rev-vdW-DF2 gives Hf2TeSH2Br2 [Pm, #6] a formation energy of -1.19 eV per atom.
LDA gives TiSi2O6 [C2, #5] (+1.2% uniaxial strain along [010]) a volume of 13.9 Å³ per atom.
r2SCAN gives CuAl2S3I [Cm] a volume of 22.4 Å³ per atom.
B1WC gives Cd2Hg2ZnSe5 [I-4m2] a calculated band gap of 0.66 eV.
r2SCAN gives Hf3Pb2CaO9 [Cmmm, #65] an electron effective mass of 0.58 electron masses.
TM predicts that ordered Ti0.75Hf0.25C [Cmmm, #65] (-3% biaxial strain in the (001) plane, other dimensions held) has a density of states within about 0.2 eV of the Fermi level of 0.142 states/eV per atom, an energy relative to the unstrained cell of 41.71 meV/atom and a mean in-plane stress, positive in tension of -21.97 GPa.
PBEsol predicts that L12 Fe3Al [Pm-3m] has a volume of 11.7 Å³ per atom.
SevenNet-l3i5+D3(BJ) (machine-learned potential) gives Bi2TeI [R-3m] (-2.4% biaxial strain in the (0001) plane, other dimensions held) an energy relative to the unstrained cell of 7.786 meV/atom and a mean in-plane stress, positive in tension of -1.492 GPa.
PET-OMAD-S (machine-learned potential) predicts that SnSi3CGe3 [P3m1] has an elastic constant C44 of 42.66 GPa, a Poisson's ratio (Hill average) of 0.251, a Vickers hardness (empirical estimate) of 7.641 GPa, a longitudinal speed of sound in a polycrystal of 5.786 km/s, a transverse speed of sound in a polycrystal of 3.335 km/s and an elastic Debye temperature of 407.9 K.
PET-OMAD-S (machine-learned potential) gives SrN6 [P21/m, #11] (+1% uniaxial strain along [100]) a volume of 14.0 Å³ per atom.
PET-MAD-S 1.6 (machine-learned potential) predicts that Zn6AgV [P4/mmm, #123] (remark: doubtful: it relaxed to a cell whose proportions differ from the given one's by over 8%) has an elastic constant C44 of 45.94 GPa, a Poisson's ratio (Hill average) of 0.349, a longitudinal speed of sound in a polycrystal of 4.263 km/s, a transverse speed of sound in a polycrystal of 2.052 km/s and an elastic Debye temperature of 283.3 K.
PBEsol gives BaEuCu2Se2F2 [P4mm] (-1% biaxial strain in the (001) plane) a lattice constant a of 4.023 Å, a lattice constant c of 8.946 Å, a density of 7.022 g/cm³, a mean distance to the nearest neighbour of 2.491 Å, a shortest distance from F to its first shell of neighbours of 2.462 Å and a longest distance from F to its first shell of neighbours of 2.845 Å.
PBEsol gives ordered GaP0.5As0.5 [R-3m, #166] a bulk modulus of 71 GPa.
rev-vdW-DF2 predicts that CdI2-type SiS2 [P-3m1, #164] (+2.25% shear strain between [0001] and [11-20]) (remark: doubtful) has an electron effective mass of 0.37 electron masses.
HSE06 gives HfMnCu2S4 [I-42m, #121] (+2% biaxial strain in the (010) plane) a hole mass (harmonic mean over directions) of 1.267 m_e, a largest spin moment on one atom of 4.470 μB, an energy relative to the unstrained cell of 5.215 meV/atom and a mean in-plane stress, positive in tension of 2.005 GPa.
r2SCAN predicts that AmSb [R-3m, #166] has a density of states within about 0.4 eV of the Fermi level of 1.778 states/eV per atom and a largest spin moment on one atom of 6.396 μB.